First-principles data

bare W(110), reaction [C5H7O2]* + Ru(EtCp)2 → EtCp* + [C5H7O2]Ru(EtCp)* (Ru(EtCp)2 = bis(ethylcyclopentadienyl)ruthenium) at a full inhibitor layer of acetylacetone (enol) (bound by Hacac → C5H7O2* + ½ H2; 2.7 per nm²), 1.48 nm² cell | rev-vdW-DF2//r²SCAN+rVV10 (remark: not checked against measurements; from a constrained structure, not a true saddle) | transition-state energy (relative to the separated reactants): 4.81 eV | activation barrier (from the adsorbed state): 5.48 eV
Pca2_1 Hf0.5Zr0.5O2:V with 12.5% V and 3.12% charge-compensating vacancies, both on the cation sublattice, zero external stress, random alloy modelled by one Zr14Hf13V4O64 SQS | HSE06 on r²SCAN+rVV10 geometries (remark: not checked against measurements) | calculated band gap (counting any defect levels): 3.23 eV
monoclinic HfO2(010) between TiN(001) electrodes, O atom (bonded to 3 Hf at 2.08 to 2.12 Å; 3.1 Å from the defect's centre; 4.3 Å into the monoclinic HfO2(010) from the electrode's outer plane) at N on O's site (4.3 Å into the monoclinic HfO2(010) from the electrode's outer plane) in a stack | DFT-r2SCAN (remark: one small model of the interface; the stack has a lower, rebuilt form; includes a wider rearrangement of the stack) | Bader charge of O (ground state): -1.36 e | gain of electrons on the atom with a core hole (in the bands within about 1 eV of the Fermi level): 0.00
alpha-silicon nitride [P31c], Na substitutional on Si, 6c Wyckoff site, 4 N neighbors, mean distance 1.74 Å | DFT-r2SCAN (remark: this charge state isn't settled) | distance from the Na atom to its nearest neighbour, N (charge -2): 2.24 Å | displacement of the Na atom from the lattice site (charge -2): 1.89 Å | distance from the Na atom to its nearest neighbour, N (charge -3): 2.05 Å | displacement of the Na atom from the lattice site (charge -3): 0.13 Å
gaseous PH2(tBu), name: (tert-butyl)phosphine | r²SCAN-D4//ωB97X-D3(BJ) (remark: this method's mean absolute error is over its lab check's limit) | vertical ionization energy: 8.99 eV
Cl on O's site in amorphous In-Ga-Zn oxide (In:Ga:Zn = 1:2:1), at an O site originally bonded to Ga at 1.85 Å, Zn at 1.94 Å, In at 2.27 Å | HISS (remark: a learned potential made the glass; not checked against measurements; one site in one model) | transition level below conduction band (+1/-1): -0.46 eV
amorphous SiO2 with 4.1 OH per nm², reaction O-H* + MoOF4 → O-MoOF3* + HF at a full inhibitor layer of (dimethylamino)trimethylsilane (bound by SiMe3(NMe2) + H* → SiC3H9* + C2H7N; 2.8 per nm²), 1.45 nm² cell | optB88-vdW//r²SCAN+rVV10 (remark: not checked against measurements; one patch of a glass that a learned potential made; the slab has a lower form) | reaction energy (from the separated reactants to the adsorbed products): 0.17 eV | reaction energy (from the separated reactants to the separated products): 0.16 eV
SiF2 adsorbed on Mo(110) | rev-vdW-DF2 (remark: this method missed its lab check on binding energies) | harmonic free energy of adsorption at 10 Pa (200 °C): -1.14 eV | harmonic free energy of adsorption at 10 Pa (300 °C): -0.90 eV | harmonic free energy of adsorption at 10 Pa (400 °C): -0.65 eV
Pca2₁ HfO2 with 6.25% Y on cation sites and 3.12% F on anion sites, zero external stress, random alloy modelled by one Hf30Y2O62F2 SQS | r²SCAN+rVV10 | density: 10.160 g/cm³ | effective polar phonon frequency: 307 cm-1
amorphous Al2O3 with 7.2 OH per nm², reaction O-H* + WCl5 → O-WCl4* + HCl at a full inhibitor layer of aniline (bound by aniline + OH* → C6H6N* + H2O; 4.5 per nm²), less one molecule per cell,, 1.11 nm² cell | optB88-vdW//r²SCAN+rVV10 (remark: not checked against measurements; a surface atom is drawn up, over an unknown barrier; one patch of a glass that a learned potential made; the slab has a lower form) | reaction energy (from the separated reactants to the adsorbed products): 0.02 eV | reaction energy (from the separated reactants to the separated products): 0.42 eV
the gas-phase dissociation Mo(C4H6)(CO)2 → Mo(CO)2 + 1,3-C4H6, ligand: butadiene | PBE0-D3(BJ)//ωB97X-D3(BJ) (remark: not checked against measurements; a ground state's spin is unsure) | bond dissociation energy at 0 K: 3.04 eV
amorphous indium gallium zinc oxide with an atomic ratio of In:Ga:Zn = 10:1:1, In atom (neighbours O at 2.08, 2.11, 2.14, 2.14 and 2.20 Å; nearest metal In at 3.15 Å; 2.43 Å from the defect) at an O vacancy (charge +2; the missing O was bonded to 4 In; nearest metals In at 2.3 Å, In at 2.4 Å, In at 2.4 Å, In at 2.8 Å and In at 3.4 Å) | DFT-r2SCAN (remark: such values missed their lab check, which had only other elements; a learned potential made the glass) | quadrupole coupling C_Q of ¹¹⁵In: 148 MHz | field-gradient asymmetry η: 0.31
OH adsorbed on a free monolayer of MoS2, coverage 0.72 per nm², intact | r²SCAN+rVV10 | net Bader charge on the adsorbate: -0.36 e | vacuum level shift on adsorption: -0.12 eV | magnitude of the adsorbate's Hirshfeld spin moment: 0.31 μB
a parallel bilayer of MoSe2 sliding from AbA BcB to AbA CaC stacking, under a vertical pressure of 8 GPa, sites lettered from the bottom, anions in capitals | DFT (LDA) (remark: not checked against measurements) | 2D elastic constant C11 of one layer: 124.4 N/m | 2D elastic constant C12 of one layer: 26.0 N/m
a-InGaZnO4, 13 O atoms (those within 4 Å of the defect) at an O vacancy holding one H (charge +1; as H on metal; the missing O was bonded to 1 In, 1 Ga and 1 Zn; nearest metals Zn at 2.0 Å, Ga at 2.0 Å, In at 2.5 Å, Ga at 2.7 Å and Ga at 3.1 Å) | DFT-r2SCAN (remark: not checked against measurements; a learned potential made the glass; without the cell's charged background, about 0.2 eV higher per unit of positive charge) | mean initial-state O 1s binding-energy shift (relative to the same atoms without the defect): 0.08 eV
surface-bound H2 on aluminum-terminated RuAl(100) | RPBE//rev-vdW-DF2 (remark: the same calculation in rev-vdW-DF2 missed its lab check) | adsorption energy (negative if bound): 0.01 eV
selenium–mercury neutral-atom pair in isolation, lowest electronic state found, head-on collision, vs. center-of-mass energy | scalar-relativistic LDA (remark: not checked against measurements) | distance of closest approach (at 1000 eV): 0.696 Å | distance of closest approach (at 3000 eV): 0.511 Å
clean (0001) surface of ruthenium, surface Ru atom (bonded to H and 9 Ru; level with the adsorbate-free surface's top heavy atom; one of 3 alike) beside the adsorbed product of the step Pt(MeCp)Me3 → C9H15Pt* + H* (Pt(MeCp)Me3 dissociates at a C-H bond of the ring's methyl), adsorbate coverage of 0.99 per nm² | r²SCAN+rVV10 (remark: the product may have lower forms) | bond length Ru-H: 1.91 Å | shortest bond length Ru-Ru: 2.57 Å | longest bond length Ru-Ru: 2.73 Å
the gas-phase ion-pair formation e⁻ + HfCp(NMe2) → HfCp⁺ + NMe2⁻ + e⁻ | r²SCAN-D4//ωB97X-D3(BJ) (remark: not checked against measurements; a ground state's spin is unsure) | thermochemical threshold energy at 0 K: 9.26 eV
2H-MoS2 (space group P63/mmc) doped with 2.3×10²¹ cm⁻³ rhenium occupying 12.5% of the molybdenum sites, non-SOC calculation, bulk layered phase, ordered array of charge-neutral dopants, undoped lattice constants from r2SCAN+rVV10 | HSE06 on r²SCAN+rVV10 geometries (remark: this method missed its lab check; the sampled k-points may miss some valleys) | optical effective mass of the electrons: 0.697 m_e | unscreened plasma energy: 2.14 eV
amorphous SiBCN with 8 at.% H (Si28B24N54C8H10 model), reaction Si-N + H2O → Si-OH + H-N of one molecule with one Si-N bond, one scissile bond of 1.84 Å selected for a low-lying transition state, with 4 N around the target Si and 3 Si around the leaving N, whose other bonds are at 108° and 129° to it | rev-vdW-DF2 on r²SCAN+rVV10 geometries (remark: the same calculation in r2SCAN+rVV10 missed its lab check on reaction energies; the glass is a bond-switching model; this glass's gap and easiest reactions may be those of defects) | reaction energy (from the free gas and the empty glass, negative if favourable): -1.81 eV
gas-phase ion-pair formation e⁻ + GeCl(OMe) → GeCl⁺ + OCH3⁻ + e⁻ | B2GP-PLYP-D3(BJ)//ωB97X-D3(BJ) (remark: not checked against measurements) | thermochemical threshold energy at 0 K: 9.82 eV
a free-standing (001) film of 5 cation layers cut from non-polar orthorhombic (Pbcn) ZrO2, indexed on a 5.0 × 5.6 × 5.2 Å cell, bare | one-shot HSE06 on r²SCAN+rVV10 orbitals and geometries (remark: not checked against measurements; the Pbcn crystal isn't quite a minimum; the k-mesh can miss a band edge) | ionisation energy (face with the higher vacuum level): 8.36 eV | ionisation energy (face with the lower vacuum level): 7.21 eV | electron affinity (face with the higher vacuum level): 3.37 eV | electron affinity (face with the lower vacuum level): 2.21 eV | calculated band gap (counting any surface states): 5.00 eV
Mg-Sn co-doped wurtzite AlN with 25% Mg and 25% Sn on the cation sites, zero external stress, random alloy modelled by one Al24Mg12Sn12N48 SQS | DFT (LDA) (remark: not checked against measurements) | lattice constant a: 3.242 Å | lattice constant c: 5.180 Å